Computed values

r2SCAN meta-GGA gives In1 Mg2 Pd5 (Pbam) a 4d orbital population per Pd atom (occupied states) of 9.5, an occupied Pd 4d band center relative to the Fermi level of -2.69 eV, a 5s orbital population per In atom (occupied states) of 1.2, an occupied In 5s band center relative to the Fermi level of -6.29 eV, a 5p orbital population per In atom (occupied states) of 2.4 and an occupied In 5p band center relative to the Fermi level of -3.22 eV.
r2SCAN with spin–orbit coupling gives F4 Li1 Na3 (Cmmm) a valence-band spin splitting of 0.00 meV, a spin-splitting parameter α of the valence band of 0.00 eV Å, a conduction band spin-splitting energy of 0.00 meV and a spin-splitting coefficient α for conduction electrons of 0.00 eV Å.
HSE06 hybrid DFT gives CuFeCr4Se8 (F-43m) a calculated band gap of 0.6 eV.
r2SCAN meta-GGA gives Ag1 Au3 Sr2 Zn4 (P-4m2) (remark: metallic, and in good metals electrons carry most of the heat) a bulk/shear modulus ratio of 6.16, a longitudinal sound velocity v_L of 3.12 km/s, a shear wave velocity of 1.14 km/s, a Debye sound velocity v_D of 1.29 km/s, a Debye characteristic temperature of 139 K and a κ_L,min of 0.39 W m⁻¹ K⁻¹.